CuLi5O2S (P4/mmm), neutral lithium antisite on the copper site, simulation box of 36 atoms | DFT (PBE) | mean outward displacement of first-shell atoms from the defect site: -0.032 Å | max. displacement of host atoms: 0.038 Å
germanium(II) sulfide (GeS) (R3m), neutral germanium vacancy, supercell of 32 atoms, under sulfur-rich conditions | PET-OMAD-S (machine-learned potential) | defect formation enthalpy ΔHf: -0.4 eV
NbMoS2Se2 (P-6m2), neutral molybdenum vacancy, simulation box of 24 atoms | vdW-DF-cx | electronic density of states near the Fermi level (within about 0.4 eV): 0.784 states/eV per atom
AgLi2Cl3 (Immm), (010) surface plane, 13.1 Å thin film | PET-OMat-S (machine-learned potential) | γ_surf: 0.1 J m-2
anti-rutile dititanium nitride, (100) surface plane, 12.4 Å thin film | DFT (PBE) | electronic density of states near the Fermi level (within about 0.2 eV): 0.899 states/eV per atom
CoAl (P-6m2), (11-20) surface plane, 6.8 Å thin film | DFT (PBE) | electronic density of states near the Fermi level (within about 0.2 eV): 0.946 states/eV per atom | spin polarization P close to the Fermi level: -29.95 % | maximum local spin moment: 1.162 Bohr magnetons
In2NCl (Pmn2_1) | DFT-LDA | volume per atom: 22 Å³/atom
PdIrSi2 (Pmn2_1), (100) surface plane, 5.3 Å thin film | DFT (PBEsol) | γ_surf: 2.0 J m-2
full-Heusler MnCo2Si, (110) surface plane, 5.8 Å thin film | DFT (PBE) | work function φ: 4.6 eV
beta-trigermanium tetranitride (P6_3/m), neutral nitrogen vacancy (site 2 of 2), simulation box of 28 atoms | r²SCAN+D3(BJ) (remark: doubtful: the moment doesn't fit the electron count, so bands are partly filled on this k-mesh) | net spin magnetization integrated over the cell: 0.518 Bohr magnetons | maximum local spin moment: 0.035 Bohr magnetons
distrontium nitride (Sr2N) (R-3m) | DFT (PBE) | volume per atom: 30 Å³/atom
Zn2CaSb2 (P-3m1) | DFT (PBEsol) | electronic density of states near the Fermi level (within about 0.4 eV): 0.066 states/eV per atom
Ti3Hf2N5 (Immm), (001) surface plane, 15.3 Å thin film | DFT (PBE) | electronic density of states near the Fermi level (within about 0.2 eV): 0.495 states/eV per atom
NbW3Se2Te6 (Pm) | PBE+D3(BJ) | average interlayer spacing: 13.20 Å
SnSSe (C2/m), atomically thin sheet, 2 ML | GLLB-SC | calculated direct band gap: 1.960 eV
GeSi2 (C2/m), (001) surface plane, 3.8 Å slab, dangling bonds saturated with H | DFT (PBE) | ionization energy: 5.0 eV